Crystal; Symmetry; Functional; Result
CsCeZnS3; Cmcm; r2SCAN+rVV10; "avg. Bader vol. (Cs) 37.8 Å³; avg. Bader vol. (Ce) 20.0 Å³; avg. Bader vol. (Zn) 13.5 Å³; avg. Bader vol. (S) 33.4 Å³"
monoclinic Ba2F10Zn3; C2/m, No. 12; DFT-r2SCAN; 46 component of the elastic stiffness tensor in Voigt notation 1.9 GPa
MoTe3; P21/c; r2SCAN+rVV10; formation energy from the elements -0.17 eV/atom
Ti3Ni4Bi2Sb2; I-42m; r2SCAN shifted to the HSE06 gap; "refractive index in the long-wavelength limit 4.52; high-frequency dielectric constant 20.4; index of refraction at 589 nm 4.77; Δn(λ → ∞) 0.025; birefringence (λ = 589 nm) 0.246; photon energy hν at the 1 per micron onset of direct absorption 1.30 eV"
monoclinic Li2S4Tl2U; C2/m, No. 12; DFT-HSE06; calculated energy gap 2.29 eV
rhombohedral Al2Li3; R-3m, No. 166; DFT-r2SCAN; (ρλ)_max (worst transport axis) 18.9 ×10⁻¹⁶ Ω m²
tetragonal GeRu5V4; P4/mmm, No. 123; DFT-r2SCAN; "unscreened Drude plasma energy 4.02 eV; minimum Drude plasma frequency over polarization directions 2.16 eV; lowest plasmon energy 16.47 eV; solar absorptance of an opaque sample 39 %; daylight transmittance of a 10 nm film 12 %; spectral extent of optical hyperbolicity 0.00 eV"
HfVGe; P4/nmm; DFT-r2SCAN; "4p-projected electron count per Ge site in the occupied bands 3.2; Ge 4p-band center vs. E_F (occupied states) -3.32 eV"
rhombohedral FeO12Rb2Te3; R-3m, No. 166; DFT-r2SCAN; "EFG tensor eigenvalue V_zz for Rb 1.11 ×10²¹ V/m²; asymmetry parameter of the electric field gradient at Rb 0.52; magnitude of the Rb quadrupole coupling constant 3.59 MHz; position of the highest-frequency peak in the rubidium NQR spectrum 1.87 MHz; EFG tensor eigenvalue V_zz for Fe 5.17 ×10²¹ V/m²; asymmetry parameter of the electric field gradient at Fe 0.26"
tetragonal CuTh2; I4/mcm, No. 140; DFT-r2SCAN; "avg. Bader vol. (Th) 28.6 Å³; avg. Bader vol. (Cu) 19.2 Å³"
Y3Zn2Al9; Immm; DFT-r2SCAN; "average Bader charge of Y 1.49 e; average Bader charge of Zn -1.06 e; average Bader charge of Al -0.26 e"
orthorhombic IrMg8Pd2; Immm, No. 71; DFT-r2SCAN; density of electronic states at ε_F 0.36 per eV per atom